Q: What does r²SCAN+D3(BJ) give for the (110) surface of BeGeSb2 [I-42d] (4.1 Å film)?
A: The surface energy per unit area is 0.75 J m⁻².

Task: estimate the HSE06 hybrid DFT result for the Br2F3Tl5 (010) surface [C2/m] (6.4-Å-thick slab) (remark: doubtful: it includes the strain energy of another functional's geometry).
Answer: surface energy per unit area 0.09 J m⁻²

Q: What does PET-MAD-S 1.6 (machine-learned potential) give for the (11-20) surface of 4H-Ag [P63/mmc] (5.7 Å film)?
A: The surface energy per unit area is 1.08 J m⁻².
Experimentally, Ag (Fm-3m) has a mean surface energy of 1.14 J/m².

Task: estimate the EAM (force field) result for the (110) surface of Ag3Cu7 [P4/mmm] (8.0 Å film).
Answer: surface energy per unit area 1.13 J m⁻²

Task: estimate the DFT-LDA result for the AsFe3 (0001) surface [P63/mmc] (6.3-Å-thick slab) (remark: doubtful: it includes the strain energy of another functional's geometry).
Answer: surface energy per unit area 1.89 J m⁻²

Task: estimate the r²SCAN+SOC result for the AgAuPtZn (110) surface [P4mm] (6.1-Å-thick slab) (remark: doubtful: it includes the strain energy of another functional's geometry).
Answer: surface energy per unit area 1.35 J m⁻²

Q: What does HSE06 hybrid DFT give for the Nb3Sn2V4 (11-20) surface [P-3m1] (9.0-Å-thick slab) (remark: doubtful: it includes the strain energy of another functional's geometry)?
A: The surface energy per unit area is 2.04 J m⁻².

Q: What does DFT-LDA give for the (100) surface of SrTiIr [P4/nmm] (4.3 Å film) (remark: doubtful: it includes the strain energy of another functional's geometry)?
A: The surface energy per unit area is 1.41 J m⁻².

Q: What does HSE06 hybrid DFT give for the BaIn4Zn (110) surface [Cmcm] (4.5-Å-thick slab) (remark: doubtful: it includes the strain energy of another functional's geometry)?
A: The surface energy per unit area is 0.58 J m⁻².

Task: estimate the vdW-DF3-opt2 result for the Pd2Te (001) surface [I4/mmm] (4.1-Å-thick slab).
Answer: surface energy per unit area 1.44 J m⁻²

Q: What does DFT (PBEsol) give for the CoGeTi (100) surface [Pnma] (12.3-Å-thick slab)?
A: The surface energy per unit area is 2.39 J m⁻².

Q: What does r²SCAN+SOC give for the Au2Pd8Te (100) surface [C2/m] (13.7-Å-thick slab) (remark: doubtful: it includes the strain energy of another functional's geometry)?
A: The surface energy per unit area is 1.63 J m⁻².

Q: What does r²SCAN+D3(BJ) give for the (001) surface plane of scandium(III) sulfide (Sc2S3) [Fddd] (5.5-Å-thick slab)?
A: The surface energy per unit area is 0.83 J m⁻².

Task: estimate the SCAN+rVV10 result for the Bi2LaPd (101) surface [P4/nmm] (8.4-Å-thick slab) (remark: doubtful: it includes the strain energy of another functional's geometry).
Answer: surface energy per unit area 0.86 J m⁻²

Task: estimate the r2SCAN meta-GGA result for the Ga2InN5Sc2 (010) surface [C2/m] (9.0-Å-thick slab).
Answer: surface energy per unit area 1.00 J m⁻²

Task: estimate the DFT (PBEsol) result for the AlGa2Sb3 (100) surface [Cmc21] (13.0-Å-thick slab).
Answer: surface energy per unit area 0.48 J m⁻²

Task: estimate the HISS result for the scandium aluminate perovskite (100) surface (5.2-Å-thick slab) (remark: doubtful: it includes the strain energy of another functional's geometry).
Answer: surface energy per unit area 1.77 J m⁻²

Task: estimate the r²SCAN+SOC result for the BiInRh (110) surface [F-43m] (11.4-Å-thick slab).
Answer: surface energy per unit area 0.75 J m⁻²

Task: estimate the DFT (PBEsol) result for the CoMnRhTi (110) surface [F-43m] (8.4-Å-thick slab).
Answer: surface energy per unit area 2.28 J m⁻²

Q: What does EAM (force field) give for the AgAlCu5Pt (11-20) surface [R3m] (10.4-Å-thick slab)?
A: The surface energy per unit area is 1.47 J m⁻².

Task: estimate the DFT (PBEsol) result for the As2HfMg (11-20) surface [R3m] (7.6-Å-thick slab).
Answer: surface energy per unit area 0.99 J m⁻²

Task: estimate the PET-OMat-S (machine-learned potential) result for the ScTi3 (001) surface [Pmmn] (20.9-Å-thick slab).
Answer: surface energy per unit area 1.35 J m⁻²

Q: What does r²SCAN+rVV10 give for the CoIr2 (100) surface [C2/m] (9.3-Å-thick slab) (remark: doubtful: it includes the strain energy of another functional's geometry)?
A: The surface energy per unit area is 3.40 J m⁻².

Q: What does r²SCAN+D3(BJ) give for the AlGa2 (001) surface [P4/mmm] (6.1-Å-thick slab)?
A: The surface energy per unit area is 0.83 J m⁻².

Q: What does AM05 give for the (11-20) surface of Cd4ZnSe2Te3 [R3m] (8.8 Å film) (remark: doubtful: it includes the strain energy of another functional's geometry)?
A: The surface energy per unit area is 0.24 J m⁻².

Q: What does DFT-LDA give for the Cu2SSe3SiZn (010) surface [Cm] (3.8-Å-thick slab) (remark: doubtful: it includes the strain energy of another functional's geometry)?
A: The surface energy per unit area is 0.61 J m⁻².

Q: What does HISS+SOC give for the Lu2O5Zr (001) surface [Cmcm] (16.1-Å-thick slab) (remark: doubtful: it includes the strain energy of another functional's geometry)?
A: The surface energy per unit area is 1.50 J m⁻².

Task: estimate the HSE06 hybrid DFT result for the 3R-copper gallium oxide (10-10) surface (6.9-Å-thick slab) (remark: doubtful: it includes the strain energy of another functional's geometry).
Answer: surface energy per unit area 2.16 J m⁻²

Q: What does MACE-MPA-0 (machine-learned potential) give for the (100) surface of LaMnTiGe2 [I-4m2] (4.1 Å film)?
A: The surface energy per unit area is 1.37 J m⁻².

Q: What does WC give for the (10-10) surface of NbCu2 [P6/mmm] (11.0 Å film) (remark: doubtful: it includes the strain energy of another functional's geometry)?
A: The surface energy per unit area is 2.81 J m⁻².

Task: estimate the DFT (PBEsol) result for the (100) surface of Zr3NbBi [C2/m] (10.9 Å film).
Answer: surface energy per unit area 1.73 J m⁻²

Q: What does DFT (PBEsol) give for the AlCuGa2Sr (100) surface [I-4m2] (4.2-Å-thick slab)?
A: The surface energy per unit area is 1.04 J m⁻².